Computed values

r2SCAN predicts that the (0001) face of PuNi3-type YIr3 has a work function of 2.99 eV.
HSE06 gives AlGe2Sb (I-42d) a calculated Eg (direct) of 0.97 eV.